Simulation summary

OH-terminated amorphous Al2O3 (7.2 OH nm⁻²), bis(cyclopentadienyl)dihydridomolybdenum adsorbed on a full inhibitor layer of acetylacetone (enol) (bound by Hacac + OH* → C5H7O2* + H2O; 3.6 per nm²), 1.11 nm² cell by optB88-vdW//r2SCAN+rVV10 (remark: not checked against measurements; one patch of a glass that a learned potential made; the slab has a lower form) → E_ads of the molecule (negative = bound) -0.80 eV
bare (0001) face of ruthenium, HfI4 adsorbed on a full inhibitor layer of acetylacetone (enol) (bound by Hacac → C5H7O2* + ½ H2; 2.5 per nm²), less one molecule per cell,, 1.57 nm² cell by optB88-vdW//r2SCAN+rVV10 (remark: not checked against measurements) → E_ads of the molecule (negative = bound) -1.89 eV
bare (110) face of tungsten, AlCl3 adsorbed, 1.13 nm² cell by rev-vdW-DF2//r2SCAN+rVV10 (remark: this method missed its lab check on desorption) → E_ads of the molecule (negative = bound) -2.43 eV
OH-terminated amorphous SiO2 (4.1 OH nm⁻²), MoCl5 adsorbed on a full inhibitor layer of trimethoxy(propyl)silane (bound by Si(nPr)(OMe)3 + H* → SiC5H13O2* + CH4O; 2.8 per nm²), 1.45 nm² cell by r2SCAN+rVV10 (remark: not checked against measurements; one patch of a glass that a learned potential made; the slab has a lower form) → E_ads of the molecule (negative = bound) -0.54 eV
disordered RuO2 layer on Ru(0001), with 3.8 OH per nm² (a model of ruthenium's native oxide), HfCl4 adsorbed on a full inhibitor layer of acetylacetone (enol) (bound by Hacac + OH* → C5H7O2* + H2O; 2.5 per nm²), 1.57 nm² cell by r2SCAN+rVV10 (remark: not checked against measurements; one patch of a glass that a learned potential made) → E_ads of the molecule (negative = bound) -1.91 eV
bare TiN(100), (1-ethyl-1,4-cyclohexadiene)(ethylbenzene)ruthenium adsorbed on a full inhibitor layer of bis(dimethylamino)dimethylsilane (bound by SiMe2(NMe2)2 → SiC4H12N* + C2H6N*; 1.1 per nm²), less one molecule per cell,, 1.78 nm² cell by r2SCAN+rVV10 (remark: not checked against measurements) → E_ads of the molecule (negative = bound) -1.24 eV
amorphous Si3N4 surface with 4.3 NH2 nm⁻² and 4.3 NH nm⁻², (ethylcyclopentadienyl)(pyrrolyl)ruthenium adsorbed on a full inhibitor layer of acetic acid (bound by AcOH + NH2* → C2H3O2* + NH3; 4.3 per nm²), 1.16 nm² cell by r2SCAN+rVV10 (remark: not checked against measurements; one patch of a glass that a learned potential made; the slab has a lower form) → E_ads of the molecule (negative = bound) -0.86 eV
bare (0001) face of cobalt, butylphosphonic acid adsorbed, 1.47 nm² cell by RPBE//r2SCAN+rVV10 (remark: not checked against measurements) → E_ads of the molecule (negative = bound) 0.20 eV
OH-terminated amorphous HfO2 (6.7 OH nm⁻²), HfCl4 adsorbed on a full inhibitor layer of 2,2,6,6-tetramethyl-3,5-heptanedione (enol) (bound by Hthd + OH* → C11H19O2* + H2O; 1.7 per nm²), less one molecule per cell,, 1.19 nm² cell by rev-vdW-DF2//r2SCAN+rVV10 (remark: not checked against measurements; one patch of a glass that a learned potential made) → E_ads of the molecule (negative = bound) -2.17 eV
bare (110) face of molybdenum, MoO2Cl2 adsorbed on a full inhibitor layer of 3-hexyne (bound by hexyne → C6H9* + ½ H2; 3.3 per nm²), 1.54 nm² cell by optB88-vdW//r2SCAN+rVV10 (remark: not checked against measurements; the adsorbed precursor is ionized, so this holds only at about one per cell) → E_ads of the molecule (negative = bound) -0.74 eV
bare Ta(110), aniline adsorbed, 1.23 nm² cell by rev-vdW-DF2//r2SCAN+rVV10 (remark: this method missed its lab check on desorption) → E_ads of the molecule (negative = bound) -3.15 eV
bare (111) face of copper, bis(ethylcyclopentadienyl)ruthenium adsorbed on a full inhibitor layer of butylphosphonic acid (bound by BuPO3H2 → PC4H10O3* + ½ H2; 5.4 per nm²), 1.48 nm² cell by optB88-vdW//r2SCAN+rVV10 (remark: not checked against measurements) → E_ads of the molecule (negative = bound) -0.81 eV
Cu2O(100) with bridging OH at an areal density of 5.6/nm², standing in for copper's native oxide, tricarbonyl(1,3-cyclohexadiene)ruthenium adsorbed, 1.43 nm² cell by rev-vdW-DF2//r2SCAN+rVV10 (remark: not checked against measurements) → E_ads of the molecule (negative = bound) -0.59 eV
OH-terminated amorphous TiO2 (4.1 OH nm⁻²), tetrakis(dimethylamido)titanium adsorbed on a full inhibitor layer of (dimethylamino)trimethylsilane (bound by SiMe3(NMe2) + H* → SiC3H9* + C2H7N; 3.4 per nm²), 1.46 nm² cell by optB88-vdW//r2SCAN+rVV10 (remark: not checked against measurements; one patch of a glass that a learned potential made) → E_ads of the molecule (negative = bound) -0.90 eV